Simulation summary

Q: What does r²SCAN give for Ba3Sr2Ta4O15 (space group P-3m1)?
A: The volume is 13.9 Å³ per atom.

Task: estimate the HSE06, as a correction to r2SCAN+rVV10 result for orthorhombic CsHoCdTe3(010) surface (space group Cmcm, orthorhombic) (remark: 4f levels left out).
Answer: ionization energy I from DFT-HSE06 3.02 eV and electron affinity χ calculated with HSE06 0.82 eV

Q: What does r²SCAN give for orthorhombic ordered K0.5Na0.5BiTi2O6(010) surface (space group Amm2, orthorhombic) (remark: perhaps lowered by a distortion)?
A: The surface formation energy is 0.99 J/m^2.

Task: estimate the r²SCAN result for Sc4SbTe3 (space group I4/mmm).
Answer: mass per unit volume 5.57 g/cm³, energy relative to competing phases 52 meV/atom, cohesive energy 4.43 eV atom⁻¹ and D(EF) 0.58 per eV per atom

Task: estimate the the study of a defect (r2SCAN, against HSE06's band edges) result for Li at the Be position (Li_Be) in cubic ZnBe3Se4 (space group P-43m, cubic).
Answer: dopant formation energy ΔEf at EF = E_VBM + Eg/2 -0.31 eV

Task: estimate the r²SCAN result for monoclinic Y15FeO16(O2)8 (space group Cm, monoclinic).
Answer: formation energy per atom -3.09 eV atom⁻¹

Task: estimate the r2SCAN+rVV10 result for tetragonal MgGeTeO6(110) surface (space group P4_2nm, tetragonal).
Answer: surface formation energy 1.51 J/m^2

Task: estimate the r²SCAN result for cubic Na3OBr (space group Pm-3m, cubic).
Answer: hole polaron level depth (ε_pol − E_VBM) 1.52 eV and EST (hole) 0.62 eV